1. HfNb5C4 (space group C2/m), (100) surface, 6.6 Å film: GGA-PBEsol surface energy γ 2.41 J m-2